Computed values

AlMe2(OiPr) adsorbed on bare θ-TaN(0001), ending in Ta (coverage 1.12 per nm², intact) was studied in r2SCAN+rVV10 (remark: this method missed its lab check; counts from the monomer, though the vapour can be largely dimers; the surface is metastable, as it has a lower form; at best metastable, as a reacted form is lower in r2SCAN+rVV10), where its adsorption energy, negative when adsorption is favourable equals -3.39 eV. Hf$_{0.25}$Zr$_{0.75}$O$_{2}$:Si (Pca2₁, Si on 6.25% of cation sites) (zero pressure, one Zr$_{23}$Hf$_{7}$Si$_{2}$O$_{64}$ SQS) was studied in HSE06 hybrid DFT (remark: not checked against measurements; the polar phase is strongly distorted; a more distorted form of the stress-free polar phase is lower), where its unit-cell edge length a equals 5.313 Å, its cell parameter b equals 5.017 Å and its unit-cell parameter c equals 5.053 Å.